DFT results

| crystal | space group | system | functional | remark | result |
|---|---|---|---|---|---|
| As dangling bond (backed by one As, one Ga and one In) with S in place of the As near the interface of Al2O3 on As-terminated In0.5Ga0.5As(001) | - | interface 1 (Al₂O₃ on the upper As-terminated In₀.₅Ga₀.₅As(001) face), 0.9 Å into the In₀.₅Ga₀.₅As | TASK | one site in one model; includes a wider rearrangement of the stack; the same calculation in HSE06 missed its lab check | transition level above valence band of In0.5Ga0.5As (0/-2) 0.14 eV |
| ZrO₂ in the monoclinic P21/c phase, Al substituting on 12.5% of cation sites and F on 6.25% of anion sites | - | zero pressure, one Zr₂₈Al₄O₆₀F₄ SQS | r²SCAN+rVV10 | - | mean Born effective charge of Al 3.36 e; mean Born effective charge of Zr 5.19 e; mean Born effective charge of O -2.55 e; mean Born effective charge of F -1.47 e |
| a-SiO₂ with an OH site density of 4.1 sites/nm² | - | reaction O-[C3H9Si]* + AlMe2(OiPr) → O-AlMe(OiPr)* + [C3H9Si]Me (AlMe2(OiPr) = isopropoxodimethylaluminium) at a full inhibitor layer of (dimethylamino)trimethylsilane (bound by SiMe3(NMe2) + H* → SiC3H9* + C2H7N; 2.8 per nm²), simulation cell cross-section 1.45 nm² | ωB97M-V//r²SCAN+rVV10 | not checked against measurements; one patch of a glass that a learned potential made; the slab has a lower form | transition-state energy (relative to the separated reactants) 0.86 eV; activation barrier (from the adsorbed state) 1.60 eV; reaction energy (from the separated reactants to the adsorbed products) -1.04 eV; reaction energy (from the separated reactants to the separated products) -0.49 eV |
| amorphous GeO2 | - | reaction Ge-O + H2O → Ge-OH + H-O of one molecule with one Ge-O bond, at one 1.76 Å bond picked as typical, with the attacked Ge bonded to 4 O, and the leaving O to 2 Ge at an angle of 126° to the bond | transition-state theory on r²SCAN+rVV10 | not checked against measurements; a learned potential made the glass; other bonds change too; may be several orders of magnitude too high; the highest of 2 saddles; includes the molecule's move from another atom, where it may react more easily; no tunnelling or back reaction | log10 of the rate constant in s⁻¹ (once the molecule is beside the bond, 25 °C) -9.9 |
| bare Ru(0001) | - | reaction iPrOH → OiPr* + H* (by O-H scission; iPrOH = isopropanol), 1.01 nm² cell | RPBE//r²SCAN+rVV10 | not checked against measurements | reaction energy (from the separated reactants to the adsorbed products) -0.47 eV |
| CoCl₂(101̄4) surface | - | reaction Co(Me2amd)2* → Co vacancy + Co(Me2amd)2(g) (Me2amd = N,N'-dimethylacetamidinate) at a top Co atom (originally bonded to 5 Cl), 1.49 nm^2 surface supercell | r²SCAN+rVV10 | not checked against measurements; another spin state is close in energy | desorption energy of the etch product 2.88 eV |
| HBr adsorbed on bare β-Mo2N(001) | - | coverage 0.69 per nm², reacted: split into Br (on Mo) and H (on Mo), 1 Br-H bond opened | vdW-DF2 | the same calculation in r2SCAN+rVV10 missed its lab check; the surface is metastable, as it has a lower form; other products may be lower | reactive adsorption energy from the gas (negative if exothermic) -2.42 eV |
| gaseous SiMe3(iBu) | - | name: isobutyltrimethylsilane | binary-encounter-Bethe (BEB) theory on Hartree-Fock orbitals with an ωB97M-V threshold | not checked against measurements | electron-impact ionization rate coefficient (Maxwellian electrons, kT = 2 eV) 3.5e-16 m³/s; electron-impact ionization rate coefficient (Maxwellian electrons, kT = 3 eV) 3.4e-15 m³/s; electron-impact ionization rate coefficient (Maxwellian electrons, kT = 5 eV) 2.5e-14 m³/s; electron-impact ionization rate coefficient (Maxwellian electrons, kT = 10 eV) 1.5e-13 m³/s |
| diamond cubic Si | - | Hᵢ–Te_Si center, defect charge of +1 | r2SCAN meta-GGA | such values missed their lab check; one k-point can split like atoms by about 0.3 eV; the frozen core may make Si's shifts 10 to 20% too large | initial-state Si 2p binding-energy shift from the perfect crystal (one atom 0.8 Å from the defect's centre) 0.08 eV; initial-state Si 2p binding-energy shift from the perfect crystal (mean over 3 atoms 2.5 Å from the defect's centre) 0.14 eV; initial-state Si 2p binding-energy shift from the perfect crystal (mean over 3 atoms 3.9 Å from the defect's centre) 0.14 eV; initial-state Si 2p binding-energy shift from the perfect crystal (mean over 3 atoms 4.1 Å from the defect's centre) 0.93 eV; initial-state Si 2p binding-energy shift from the perfect crystal (mean over 3 atoms 4.5 Å from the defect's centre) 0.15 eV; initial-state Si 2p binding-energy shift from the perfect crystal (mean over 6 atoms 4.6 Å from the defect's centre) 0.36 eV |
| Pb-alloyed RP Sr₃Ti₂O₇ (4 Sr → Pb per 2 f.u.) | - | lowest arrangement found, stress-free, space group C2/m, the ideal Ruddlesden-Popper cell's axes a ≤ b, single domain at 0 K and fixed strain | r²SCAN+rVV10 with PBEsol's Born charges and ε∞ | this method missed its lab check; functionals give different space groups | permittivity between fields of ±1 MV/cm (along c) 69.0; polarization induced by 1 MV/cm (along c) 6.02 μC/cm²; energy density stored at 1 MV/cm (along c) 3.00 J/cm³ |
| Al vacancy on Al-terminated D023 Al3Zr(112) | - | non-reconstructed surface, lowest-γ termination | r²SCAN + transition-state theory with r²SCAN vibrations | this method missed its lab check on pure metals' adatoms; may include the magnetism of the slab's underside | log10 of the defect's own diffusion coefficient in cm²/s at 300 °C (along [-110]) -6.7; log10 of the surface mass-transport diffusivity δD in cm³/s at 100 °C (along [-110], stoichiometric crystal) -34.1; log10 of the surface mass-transport diffusivity δD in cm³/s at 300 °C (along [-110], stoichiometric crystal) -25.4; log10 of the surface mass-transport diffusivity δD in cm³/s at 400 °C (along [-110], stoichiometric crystal) -23.0 |
| InP(110) surface | F4̄3m | P atom 2.32 Å beneath the outermost atom of a relaxed 1×1 slab, In–P-terminated on both sides, thickness 18.8 Å, interlayer spacing 2.09 Å at the cleavage plane | r2SCAN meta-GGA | - | outward displacement from the bulk site -0.01 Å; lateral displacement from the bulk site 0.01 Å; Bader charge -0.94 e; shortest P-In distance 2.524 Å |
| amorphous indium gallium zinc oxide with an atomic ratio of In:Ga:Zn = 3:1:2 | - | O atom (bonded to 2 In and 2 Zn at 1.95 to 2.21 Å), pristine structure from quench run 3 | r2SCAN meta-GGA | such values missed their lab check; a learned potential made the glass | quadrupole coupling C_Q of ¹⁷O 0.77 MHz; field-gradient asymmetry η 0.70 |
| pair of neutral Ne and Xe atoms in vacuum | - | Φ = V/VC, with VC the bare-nucleus Coulomb repulsion, lowest electronic state found | scalar-relativistic r²SCAN | this method missed its lab check on noble gases' repulsion below 80 eV | screening function (0.2 Å apart) 0.248; screening function (0.25 Å apart) 0.191; screening function (0.3 Å apart) 0.152; screening function (0.35 Å apart) 0.124; screening function (0.4 Å apart) 0.101; screening function (0.45 Å apart) 0.0822 |
| cubic GaAs | - | Cᵢ center, charge 0, spin 1, about Cs symmetry, nucleus: As with 4 Ga at 2.42 to 2.46 Å, 4.91 Å from the atom with the most spin, mean of 2 alike | r²SCAN on HSE06 geometries | - | quadrupole coupling eQVzz/h of ⁷⁵As 16.5 MHz; net spin on the atom (in its Voronoi cell) 0.029 electrons |
| cubic Y₂O₃ | - | arsenic hopping between interstitial positions, path: the lowest for long-range travel, charge -1 | HSE06 hybrid DFT | a rival form or path lies close; not checked against measurements | lowest principal value of the saddle's elastic dipole less the ground state's orientation average (positive if it expands the crystal) -8.9 eV; middle principal value of the saddle's elastic dipole less the ground state's orientation average (positive if it expands the crystal) -1.3 eV; highest principal value of the saddle's elastic dipole less the ground state's orientation average (positive if it expands the crystal) 7.6 eV |
| gas-phase reaction AlH2Cl → AlCl + H2 | - | - | PBE0-D3(BJ) | the same calculation in ωB97M-V missed its lab check on main-group barriers | activation enthalpy at 298 K (one step) 301.6 kJ/mol; activation entropy at 298 K and 1 bar (one step) 12 J/(mol K) |
| the gas-phase dissociative electron attachment e⁻ + Ru(MeCp)(dmpd) → Ru(MeCp)⁻ + dmpd | - | dmpd: 2,4-dimethylpentadienyl | r²SCAN-D4//ωB97X-D3(BJ) | not checked against measurements; a ground state's spin is unsure | thermochemical threshold energy at 0 K 4.44 eV |
| the reaction SiH4* + F* → SiH3* + HF* on Mo(111) | - | - | optB88-vdW//rev-vdW-DF2 | not checked against measurements | reaction energy (each species adsorbed separately) -0.02 eV |
| Pt(MeCp)Me3 adsorbed on bare TiN(111), ending in Ti | - | molecularly adsorbed at 1.08 per nm² | vdW-DF2 | the same calculation in r2SCAN+rVV10 missed its lab check; the program warned about an electronic state; partly dissociated, with a bond stretched by over 18%; at best metastable, as a reacted form is lower in r2SCAN+rVV10 | adsorption energy (negative if bound) -1.63 eV |
| gas-phase dissociative ionization e⁻ + GaMe3(C2H4) → GaMe2(C2H4)⁺ + CH3 + 2 e⁻ | - | - | ωB97M-V//ωB97X-D3(BJ) | not checked against measurements | thermochemical threshold energy at 0 K 8.61 eV |
| Sc₂Pd | Fd3̄m | at the r2SCAN equilibrium geometry | r2SCAN meta-GGA | it has a gap, or nearly one, in some functional, so may be no metal | ballistic conductance per area (across the (001) plane) 0.118 ×10¹⁵ S/m²; ballistic conductance per area (across the (110) plane) 0.117 ×10¹⁵ S/m²; ballistic conductance per area (across the (111) plane) 0.119 ×10¹⁵ S/m² |
| bare W(110) | - | Cl atom (in Cl3Mo; bonded to Mo, and to 3 W of the surface) of the adsorbed product of the step MoCl4* → MoCl3* + Cl* (earlier: MoCl5 dissociates at its bond to Cl), coverage 0.88 per nm² | PBEsol ΔSCF on r²SCAN+rVV10 geometries | not checked against measurements; the product may have lower forms | core-level Cl 2p3/2 binding-energy shift (relative to Cl bonded to H in gaseous HCl, after adding the adsorbate-free surface's work function) -2.56 eV |
| amorphous indium gallium zinc oxide with an atomic ratio of In:Ga:Zn = 1:2:1 | - | O atom (of a hydroxyl; neighbours Ga at 1.89 Å (which has 4 O), Ga at 2.19 Å (5 O); H at 0.999 Å; 1.0 Å from the defect) at an O vacancy holding two H (charge +2; as one H on metal and a hydroxyl; the missing O was bonded to 1 In, 2 Ga and 1 Zn; nearest metals Ga at 1.7 Å, Ga at 2.2 Å, In at 2.4 Å, Zn at 2.5 Å and Zn at 3.6 Å) | LAK on r²SCAN geometries | such values missed their lab check; a learned potential made the glass | quadrupole coupling C_Q of ¹⁷O 5.32 MHz; field-gradient asymmetry η 0.58 |
| the gas-phase reaction SnH3(nPr) → SnH4 + propene | - | - | CCSD(T)//PBE0-D3(BJ) | not checked against measurements | reaction enthalpy at 298 K 93.9 kJ/mol |
| SiBr₂Cl₂* on the Si-terminated hexagonal MoSi₂(101̄1) surface | - | - | rev-vdW-DF2 | this method missed its lab check | adsorption energy (negative if bound) -0.50 eV; formation energy (against HCl(g), SiH4(g), HBr(g) and H2(g)) -3.56 eV |
| product complex of the gas-phase protolysis Ir(EtCp)(cod) + N2H4 → Ir(NH2NH)(cod) + EtCpH | - | singlet; EtCpH: 1-ethylcyclopentadiene, cod: 1,5-cyclooctadiene | ωB97X-D3(BJ) | - | Ir-C distance (bond that the reaction breaks) 2.16 Å; Ir-C Mayer bond order (bond that the reaction breaks) 1.33; H-N distance (bond that the reaction breaks) 2.63 Å; H-N Mayer bond order (bond that the reaction breaks) 0.00; Ir-N distance (bond that the reaction forms) 2.05 Å; Ir-N Mayer bond order (bond that the reaction forms) 1.22 |
| atomic O adlayer on Hf/N-terminated HfN(100) | - | cell cross-section 1.03 nm^2 | RPBE//rev-vdW-DF2 | not checked against measurements; the surface itself rearranges; at best metastable in rev-vdW-DF2; the program warned about an electronic state; may be far too high, as forms that rebuild the surface were set aside | mean formation energy per adsorbate (5.8 per nm², against O2(g)) -3.50 eV; mean formation energy per adsorbate (6.8 per nm², against O2(g)) -3.32 eV |
| ZrO2 | Pca21 | B on Zr's site | G₀W₀@r²SCAN + r²SCAN relaxation energies | the host's gap may be too narrow; the carriers probably lie mostly on the host's atoms; not converged with the cell's size; not checked against measurements | transition level above valence band (+2/+1) 0.34 eV |
| gaseous TeH(tBu) | - | name: (tert-butyl)hydridotellurium | ωB97M-V//ωB97X-D3(BJ) | not checked against measurements; spin-contaminated | anion vertical detachment energy (the anion is in loosely held pieces) 2.15 eV |
| bare Cu(111) versus amorphous SiO2 with 4.1 OH per nm² | - | initial uptake of methoxo(methyl)bis(methylcyclopentadienyl)hafnium after the inhibitor acetylacetone (enol) (100 Pa; a layer with a one-molecule gap in each cell wherever it stays), precursor at 10 Pa | transition-state theory on r²SCAN+rVV10 (no better than guessing on published processes) | this method missed its lab check on sticking probabilities; first steps on ideal surfaces, not a film's selectivity; one patch of a glass that a learned potential made; the limits are for a further step that takes 1 s or no time; the reference surface relaxed to a lower form; the slab has a lower form; this approach missed its lab check on selectivity; uptake on Cu(111) is rough | lower limit of log10 of the uptake rate on Cu(111) over that on SiO2 (150 °C) -12.6; lower limit of log10 of the uptake rate on Cu(111) over that on SiO2 (250 °C) -13.1; lower limit of log10 of the uptake rate on Cu(111) over that on SiO2 (350 °C) -12.9; upper limit of log10 of the uptake rate on Cu(111) over that on SiO2 (150 °C) -9.6; upper limit of log10 of the uptake rate on Cu(111) over that on SiO2 (250 °C) -8.4; upper limit of log10 of the uptake rate on Cu(111) over that on SiO2 (350 °C) -7.0 |
| low-density a-InGaZnO₄ model with ρ = 5.24 g·cm⁻³ | - | Ga atom (bonded to 5 O; 2.37 Å from the defect) at interstitial H (charge -1; as a hydroxyl; nearest metals Ga at 2.4 Å, Zn at 2.5 Å, Ga at 3.1 Å, Ga at 3.6 Å and Zn at 3.6 Å) | r2SCAN meta-GGA | not checked against measurements; a learned potential made the glass; it may ionize in a larger cell; metals trap two of the electrons, and in HSE06 such forms are almost never as stable as charge +1; includes a lasting rearrangement of the glass; without the cell's charged background, about 0.2 eV higher per unit of positive charge; with the core hole its sign may differ | initial-state Ga 1s binding-energy shift (relative to its element's mean in the defect-free film) -0.42 eV; initial-state Ga 1s binding-energy shift (relative to the same atom without the defect) -0.12 eV |